First-principles data

At the GFN1-xTB (tight binding) level, Pb4SeTe3 [Pm-3m, #221] shows a volume of 29.2 Å³ per atom.